compound; system; functional; remark; result
a free-standing (101) film of 8 cation layers cut from polar orthorhombic (Pca21) HfO2; polar axis c, with 1 H2O taken up on each face and 1 × (H⁺ taken off on the positive face and H⁺ added on the negative face) per 36 Å² cell; r²SCAN+rVV10; not checked against measurements; "surface energy (mean of both faces, relative to the crystal and free H2O at 0 K) 1.1 J/m2; energy relative to the bulk monoclinic (P21/c) phase and free H2O at 0 K 361.3 meV per cation; energy of the crystal that it was cut from relative to the bulk monoclinic (P21/c) phase 44.8 meV per cation; energy change from the bare film (per cell, taking up H2O, negative if favorable) -5.702 eV"
free-standing Hf₀.₅Zr₀.₅O₂ slab (parent phase: antipolar orthorhombic Pbca, orientation: (100), cation layers: 6); indexed using lattice parameters 10.0, 5.2 and 5.1 Å, Hf planes alternating with Zr planes, 2 O-to-NH exchange(s) per 27 Å² on each of the two surfaces; r²SCAN+rVV10; not checked against measurements; "surface energy (mean of both faces, relative to the crystal and free NH3 and H2O at 0 K) 3.3 J/m2; energy relative to the bulk monoclinic (P21/c) phase and free NH3 and H2O at 0 K 939.9 meV per cation; energy of the crystal that it was cut from relative to the bulk monoclinic (P21/c) phase 21.6 meV per cation; energy change from the bare film (per O replaced by NH, taking up NH3 and giving off H2O, negative if favorable) 0.906 eV"
slab model of the tetragonal ZrO₂ (112) surface (P42/nmc, free-standing, 16 cation layers); indexed with a = 3.6 Å, b = 3.6 Å, c = 5.2 Å, no adsorbates; r²SCAN on r²SCAN+rVV10 geometries; not checked against measurements; "surface energy (mean of both faces) 1.7 J/m2; energy relative to the bulk monoclinic (P21/c) phase 318.3 meV per cation; energy of the crystal that it was cut from relative to the bulk monoclinic (P21/c) phase 79.8 meV per cation; magnitude of the difference between its faces' vacuum levels 0.01 eV"